Calculated properties

| Crystal | Symmetry | Case | Method | Remark | Result |
|---|---|---|---|---|---|
| Mg7In5 | No. 12 | (31-3) face | r2SCAN | - | γ_surf 0.54 J m-2 |
| CaMn4Al8 | I4/mmm | double counting: fixed, bands: pbesol, kelvin: 600 | PBEsol+DMFT at 600 K with a fixed double counting, paramagnetic | - | band gap of the paramagnetic state from DMFT 0.0 eV; m*/m_band (DMFT) 2.61; linear specific-heat coefficient γ (DMFT, per f.u.) 65.7 mJ/(mol K²); largest long-lived local moment along one axis in paramagnetic DMFT 1.44 μ_B; maximum instantaneous local moment along a single axis (DMFT) 2.36 μ_B |
| SiTe | R3m | - | r2SCAN+rVV10 | - | mass density 5.22 g cm⁻³; decomposition energy (negative if stable) 316 meV atom⁻¹; E_coh per atom 3.43 eV/atom; DOS at E_F 0.03 per eV per atom |
| HfV2O6 | No. 12 | - | HSE06 | the magnetic order is undecided | largest local moment 0.72 μ_B; saturation magnetisation μ_0M_s 0.00 T; E(lowest non-FM order) − E(FM) -1 meV per magnetic atom |
| Nd3Th8 | No. 166 | (01-15) face | r2SCAN | - | γ_surf 1.08 J m-2 |
| MnNi2 | No. 141 | - | r2SCAN | - | atomic volume 11.5 Å3/atom |
| Li3BiZn2O6 | C2/m | - | HSE06 | - | calculated bandgap energy 3.11 eV |
| Ba2GeS4 | No. 62 | - | r2SCAN+rVV10 | - | G 14 GPa; modulus of elasticity 38 GPa |
| lithium manganese orthosilicate | No. 31 | - | the RPA on formation and cohesion (on r2SCAN's orbitals) | - | RPA atomization energy per atom 5.06 eV/atom |
| Ti3NbIn2C2 | No. 156 | - | r2SCAN | - | mass density 6.71 g cm⁻³; decomposition energy (negative if stable) 0 meV atom⁻¹; E_coh per atom 5.80 eV/atom; DOS at E_F 0.29 per eV per atom |
| Zr3Si2 | No. 127 | - | r2SCAN | - | magnetic moment 0.00 μ_B/atom |
| VCoIr | No. 194 | - | r2SCAN | - | mass density 13.37 g cm⁻³; decomposition energy (negative if stable) 47 meV atom⁻¹; E_coh per atom 5.86 eV/atom; DOS at E_F 0.42 per eV per atom |
| zinc carbodiimide | No. 122 | - | r2SCAN | - | mass density 3.35 g cm⁻³; decomposition energy (negative if stable) -131 meV atom⁻¹; E_coh per atom 4.81 eV/atom |
| Na2NiSe2 | No. 36 | - | r2SCAN | - | ΔE_f -0.88 eV/atom |
| Bi2Ge3Se6 | No. 166 | - | vdW-DF-cx | - | calculated bandgap energy 0.17 eV |
| copper(II) selenite | No. 2 | - | r2SCAN | - | mass density 4.67 g cm⁻³; decomposition energy (negative if stable) -5 meV atom⁻¹; E_coh per atom 3.78 eV/atom |